With r2SCAN+SOC, we obtain for LiBa2TiO6 in Fm-3m (on the lattice of LiBa2RuO6) a computed band gap of 0.00 eV.